| Formula | Case | Functional | Remark | Result |
|---|---|---|---|---|
| Si(110), with one H on each top Si atom | etch step (*Si)(*SiH)SiF2 + H2O(g) → (*SiH)SiF2(OH) + *SiH (H2O breaking the Si-Si back bond; once the site has reacted with 1 HF), 1.25 nm² cell | r2SCAN+rVV10 | not checked against measurements | adsorption energy before reaction (negative if bound) -0.25 eV; reaction energy (from the separated reactants to the product) -1.59 eV |
| α-cristobalite SiO2(101) with 4.9 single silanols per nm² | reaction O-H* + VO(OiPr)3 → O-VO(OiPr)2* + iPrOH (first ligand exchange), 1.63 nm² cell | ωB97M-V//r2SCAN+rVV10 | not checked against measurements | adsorption energy before reaction (negative if bound) -1.43 eV; reaction energy (from the separated reactants to the separated products) -0.67 eV; reaction energy (from the separated reactants to the separated products, at the best site found) -0.71 eV; reaction energy (from the separated reactants to the adsorbed products, before desorption) -0.75 eV; desorption energy of the gaseous product 0.09 eV |
| otherwise H-terminated Si(001)-(2×1) | reaction SiH2Cl2(g) → SiH2Cl* + Cl* (dissociative adsorption) at neighbouring atoms of two dimers in one row (bare Ge and bare Ge), 2.36 nm² surface cell | HSE06-D3(BJ)//r2SCAN+rVV10 | not checked against measurements | adsorption energy before reaction (negative if bound) -0.59 eV; reaction energy (from the separated reactants to the product) -2.00 eV |
| otherwise H-terminated Ge(001)-(2×1) | reaction C2H4(g) → C2H4* (addition to dangling bonds; one C atom bonds to each site) at the two atoms of one dimer (bare Ge and bare Ge), 2.56 nm² surface cell | rev-vdW-DF2//r2SCAN+rVV10 | not checked against measurements | adsorption energy before reaction (negative if bound) -0.57 eV; reaction energy (from the separated reactants to the product) -1.15 eV |